Compound & Space group & Case & Theory & Volume per atom [Å³ per atom] \\
\hline
Ti$_2$SeS & #26 & (1,1) superlattice & PET-OMat-S (machine-learned potential) & 16.5 \\
ScInN$_2$ & #156 & - & PBEsol & 14.7 \\
VHfO$_4$ & #65 & (1,1) superlattice & PBEsol & 11.2 \\
PdIr & #123 & (1,1) superlattice & vdW-DF & 15.5 \\
IrRe$_3$ & #139 & - & r²SCAN & 14.6 \\
SnGe3Se2S2 & Pm & 1 + 1 superlattice & PBEsol & 22.2 \\
Zn$_2$MgCdS$_4$ & #156 & - & revPBE & 23.3 \\
MgCdCl4 & #12 & - & PBE+D3(BJ) & 23.5 \\